DFT results

Compound	Symmetry	System	Theory	Electron work function [eV]
tetragonal Ir5Rh4	I4/mmm	(100) facet, 12.1 Å film	DFT (PBEsol)	4.86
tetragonal Fe4Pt4Ni	I4/mmm	(110) facet, 11.4 Å film	HSE06 hybrid DFT	4.50
tetragonal PdNi2Al3	P4/mmm	(110) facet, 8.2 Å film	MS0	4.79
monoclinic FePt	C2/m	(100) facet, 4.3 Å film	r2SCAN meta-GGA	4.89
orthorhombic Ba4GaO	Pmn21	(110) facet, 12.4 Å film	HSE12s	2.37
orthorhombic La5AuSn2	Pbam	(010) facet, 12.8 Å film	HSE06 hybrid DFT	2.40
hexagonal Ni3In	P63/mmc	(0001) facet, 6.2 Å film	DFT (PBEsol)	4.80
tetragonal Ru3Ir2NiAl2	P4/mmm	(110) facet, 3.9 Å film	optB88-vdW	4.81
Mg4Pt2PdAg	R-3m	(11-20) surface, 11.2 Å film	vdW-DF2	4.35
monoclinic Nb3WSe8	Cm	atomically thin sheet, 2 layers	rVV10	5.56
orthorhombic perovskite SmScO3	-	(100) facet, 8.6 Å film	DFT (PBEsol)	4.89
Sr4YTe5	I4/m	(110) surface, 7.2 Å film	r2SCAN meta-GGA	2.00
Y5Sn3	I4/mcm	(100) surface, 11.9 Å film	r2SCAN meta-GGA	3.56
cubic ScTiIrNi	F-43m	(110) facet, 6.6 Å film	rMS-RPBEl	3.78
tetragonal NbWMo	I4mm	(110) facet, 11.2 Å film	DFT (PBEsol)	4.57
orthorhombic Pd3Sb2	Ibam	(010) facet, 16.3 Å film	r2SCAN+rVV10	4.69
Sr2Pt2Al3	C2/m	(001) surface, 19.4 Å film	r2SCAN+SOC	3.28
monoclinic Zr3Nb2N5	C2/m	(100) facet, 18.4 Å film	r2SCAN meta-GGA	4.50
TiNbNi2Zn2	P-3m1	(11-20) surface, 8.5 Å film	N12	4.32
hexagonal TiPdIn	P-62m	(10-10) facet, 4.4 Å film	vdW-DF	3.98
monoclinic Ca2PtAu	P21/m	(110) facet, 10.2 Å film	r2SCAN meta-GGA	3.88
cubic MgZrPdAg	F-43m	(110) facet, 13.9 Å film	DFT (PBEsol)	3.93
tetragonal V8Cr	I4/mmm	(101) facet, 5.6 Å film	r2SCAN meta-GGA	3.78
monoclinic Sr2Pt2In	C2/c	(010) facet, 8.9 Å film	GAM	3.10
orthorhombic MoRu2Ni	Imm2	(100) facet, 5.4 Å film	r2SCAN meta-GGA	4.44
tetragonal Y3ScIr4	P4/mmm	(110) facet, 11.6 Å film	HSE06 hybrid DFT	3.69
rhombohedral Ti6GaN	R-3	(11-20) facet, 11.5 Å film	DFT (PBEsol)	3.74
PtAg	-	(10-11)-oriented slab, about 9 Å thick ({20-21} on the underlying hexagonal axes), with Zn for the outermost Ag	DFT-LDA	4.65
CaHgSn	-	(10-10)-oriented slab, about 8 Å thick, with Ag for the outermost Hg	HISS+SOC	4.49
RhAl3	P63/mmc	(11-20) surface, 4.3 Å film	DFT (PBEsol)	4.65
AgIn5	-	(010)-oriented slab, about 13 Å thick	optB88-vdW	4.29
ZrNiSi2	Cmcm	(001) surface, 9.6 Å film	HISS	4.59